Calculated properties

When monoclinic W$_4$MoReO$_{16}$F$_2$ (C2/m) is calculated with r2SCAN, from the optical spectrum, the plasma frequency of the conduction electrons is 3.54 eV.